Compound  System  Functional  Remark  Si 2p3/2 binding energy (referenced to the vacuum level of the adsorbate-free surface, calibrated to one measured line) [eV]  Si 2p3/2 chemical shift referenced to the substrate's own Si 2p3/2 line [eV]
Si(100)-(2×1), with one F on each dimer atom  surface Si atom (bonded to F and 2 Si, and to F of the adsorbate; 1.5 Å below the adsorbate-free surface's top heavy atom; one of 2 alike) beside reacted SF6 (split into F4S (with no bond to the surface) and 2 × F (on Si)), coverage 0.85 per nm²  PBEsol ΔSCF on r2SCAN+rVV10 geometries  its lab check passed, but had no case like this; other products may be lower  107.62  1.99